Simulation summary

We ran r²SCAN on Al2B5N6P (No. 160) ((0001)-plane biaxial strain: -1.5%) and found that its DOS within ~0.4 eV of EF is 0.040 states/eV per atom, its ΔE vs. the undeformed cell is 7.042 meV/atom and its average in-plane normal stress (+ tensile, − compressive) is -9.289 GPa.
We ran r2SCAN+D3(BJ)-ATM on CsNa2ScP2O8 (P-3m1) and found that its CBM effective mass is 1.13 mₑ.
When Ta3NbC2Se4 (No. 8) is calculated with r2SCAN+D3(BJ), the average volume per atom is 17.3 A^3/atom.
We ran GGA-PBEsol on Ti2NbV2Fe (C2/m) (-4.5% biaxial strain in the (100) plane) and found that its DOS within ~0.2 eV of EF is 0.870 states/eV per atom, its ΔE vs. the undeformed cell is 53.02 meV/atom and its average in-plane normal stress (+ tensile, − compressive) is -13.19 GPa.
We ran r²SCAN on Cu2CdGeSeTe3 (Cm) (-1.5% biaxial strain in the (001) plane) and found that its a is 8.465 angstrom, its unit-cell parameter b is 8.483 angstrom, its unit cell dimension c is 7.299 angstrom, its mass per unit volume is 5.975 g/cm^3, its mean NN distance is 2.503 angstrom and its shortest Te–neighbor distance in the first coordination shell is 2.555 angstrom.
We ran r²SCAN on ZrRhPtAu (Pmmm) and found that its average volume per atom is 16.4 A^3/atom.
When Zn2Ga3AlO8 (No. 166) is calculated with DFT-LDA, the CBM effective mass is 0.27 mₑ.
When TiSiO4 (titanium orthosilicate) (No. 65) is calculated with r²SCAN, the hole effective mass (harmonic mean over directions) is 1.758 mₑ.
We ran GGA-PBEsol on Hf2AlSi2 (No. 71) and found that its average volume per atom is 16.4 A^3/atom.
We ran PET-MAD-S 1.6 (machine-learned potential) on MgAuZn2 (No. 139) and found that its c44 is 26.86 GPa, its Hill-averaged Poisson ratio is 0.370, its polycrystalline P-wave velocity is 3.455 km s⁻¹, its transverse acoustic velocity vT in polycrystalline form is 1.567 km s⁻¹ and its θD from the mean sound velocity is 209.6 K.
When Zr8LiPdAg2 (I4/mmm) (+1.5% shear strain between [100] and [001]) is calculated with GGA-PBEsol, the DOS within ~0.4 eV of EF is 0.746 states/eV per atom, the ΔE vs. the undeformed cell is 0.900 meV/atom and the shear stress σs is 0.959 GPa.
We ran HSE on α-titanium (+1.5% biaxial strain in (10-10), no Poisson relaxation) and found that its calculated energy gap is 0.00 eV. Measurements on unstrained Ti (P63/mmc) find a band gap of 0 eV (a metal, no gap).
We ran PET-MAD-S 1.6 (machine-learned potential) on SrZn2AgGa (No. 107) and found that its average volume per atom is 20.9 A^3/atom.
We ran HISS on CsZn4BiAs2 (No. 123) (under uniaxial strain of -1% in the [001] direction) (remark: doubtful) and found that its calculated minimum direct band gap is 0.319 eV.
When Al2WO6 (P-31m) (-3.6% biaxial strain in the (0001) plane, other dimensions held) is calculated with GGA-PBEsol, the ΔE vs. the undeformed cell is 49.48 meV/atom and the average in-plane normal stress (+ tensile, − compressive) is -25.52 GPa.
When PtTa2S4Se2 (No. 12) is calculated with BEEF-vdW, the E_form is -0.82 eV atom⁻¹.